Task: estimate the rev-vdW-DF2 result for Ni/Si-terminated NiSi(111) with one Ni atom 0.3 Å below the surface replaced by Ga (c > a > b cell setting, Ga does not stay on the site when relaxed).
Answer: height h of Ga above the top atoms of the bare surface 0.54 Å, Ga displacement from the ideal lattice site 0.88 Å, shortest Ga–Si distance 2.45 Å, shortest Ga–Ni distance 2.75 Å, Bader effective charge of Ga 0.18 e and maximum host-atom displacement 0.39 Å

Q: What does rev-vdW-DF2 give for gallium substituting for a single rhodium atom 0.5 Å beneath the silicon-terminated (011) surface of RhSi in the MnP structure (c > a > b cell setting, Ga does not stay on the site when relaxed)?
A: The height h of Ga above the top atoms of the bare surface is 0.62 Å, the Ga displacement from the ideal lattice site is 1.26 Å, the shortest Ga–Si distance is 2.58 Å, the shortest Ga–Rh distance is 2.62 Å, the Bader effective charge of Ga is 0.32 e and the maximum host-atom displacement is 0.21 Å.

Q: What does rev-vdW-DF2 give for the Ga_Cu defect 4.1 Å below the Cu(111) surface?
A: The height h of Ga above the top atoms of the bare surface is -4.14 Å, the Ga displacement from the ideal lattice site is 0.01 Å, the shortest Ga–Cu distance is 2.57 Å, the Bader effective charge of Ga is 0.27 e and the maximum host-atom displacement is 0.03 Å.

Q: What does rev-vdW-DF2 give for substitutional Ga at the Ru site 4.3 Å below the Al-terminated RuAl(100) surface?
A: The height h of Ga above the top atoms of the bare surface is -4.29 Å, the Ga displacement from the ideal lattice site is 0.01 Å, the shortest Ga–Al distance is 2.71 Å, the shortest Ga–Ru distance is 2.91 Å, the Bader effective charge of Ga is -0.46 e and the maximum host-atom displacement is 0.15 Å.